DFT results

With r²SCAN and r²SCAN+rVV10, we obtain for AsTeSe2 (space group P1) an ε_s of 9.3. With r²SCAN+U, we obtain for La2ZnNiO6 (space group R-3) an ε_s of 26.1. Calculations on ordered AgInTe1.5Se0.5 (space group C2, monoclinic) with r²SCAN and r²SCAN+rVV10 yield an ε_s of 12.1. Calculations on the silver bismuth oxide AgBiO2 (space group P21/m, monoclinic) with r²SCAN and r²SCAN+rVV10 yield an ε_s of 21.5.